Simulation summary

| compound | space group | system | theory | remark | result |
|---|---|---|---|---|---|
| ordered In0.6Al0.4N | R-3m, rhombohedral | neutral In-on-Al antisite, supercell size: 70 atoms | r2SCAN | - | mean outward NN displacement Δr around the defect 0.128 Å; maximum host-atom displacement 0.129 Å |
| Cd2OSe | Pnma, orthorhombic | (100) face, 15.0 Å slab | r2SCAN+D4 | - | EA 4.72 eV |
| IrCo2Ni | I-4m2, tetragonal | - | r2SCAN | - | density of states within about 0.4 eV of the Fermi energy 0.780 states/eV per atom; spin polarisation near the Fermi level -43.21 %; largest single-site spin moment (m_max) 2.067 μ_B |
| KUF6 | R-3, rhombohedral | (11-20) face, 3.8 Å slab | HSE06 | - | calculated E_gap 4.31 eV |
| TaMoS3Se | Cm | F substituting for S (site 1 of 3), 1 in 18 | r2SCAN+D3(BJ) | - | length of lattice vector a 12.42 Å; unit cell dimension b 3.271 Å; lattice parameter c 5.673 Å; doped-site bond distance d_avg, averaged over the 3 nearest neighbours 2.225 Å; relative change in volume per atom -0.697 % |
| Ru4Co9Cu | P3m1, trigonal | - | r2SCAN | doubtful: it includes the strain energy of another functional's geometry | E_f 0.18 eV per atom |
| PtAuGa2 | Pmc21 | - | optB86b-vdW | - | calculated E_gap 0.00 eV |
| Ni3Si4 | C2/m | (010) surface, 9.0 Å film | LDA | doubtful: it includes the strain energy of another functional's geometry | surface energy per unit area 2.01 J/m² |